Fe5Co4Pd [P4/mmm, tetragonal], under biaxial strain of +1% in the (001) plane by r2SCAN → theoretical energy band gap 0.00 eV
WAlN2 [P3m1, trigonal], under biaxial strain of -1.5% in the (0001) plane by PBE → atomic volume 11.0 Å³ per atom